DFT results

crystal  symmetry  system  theory  result
Ga₃NPAs  P3m1  cell parameters taken from Al₃NPAs  r2SCAN meta-GGA  mean distance to the nearest neighbour 2.171 Å; mean distance from the Ga site to its first shell of neighbours 2.246 Å
Ba₂ZrPbO₆  Fm3̄m  +1.5% (111) biaxial strain, out-of-plane dimension fixed  r2SCAN meta-GGA  mean distance to the nearest neighbour 2.292 Å; shortest distance from Ba to its first shell of neighbours 3.013 Å; longest distance from Ba to its first shell of neighbours 3.047 Å
LaIrGe₃  I4mm  cell parameters taken from LaFeGe₃  DFT (PBEsol)  mean distance to the nearest neighbour 2.535 Å; mean distance from the Ir site to its 5 nearest neighbours 2.396 Å
CoCu  R3̄m  +1.5% strain along the [112̄0] axis, no transverse cell relaxation  DFT (PBE)  mean distance to the nearest neighbour 2.506 Å; shortest distance from Co to its first shell of neighbours 2.506 Å; longest distance from Co to its first shell of neighbours 2.572 Å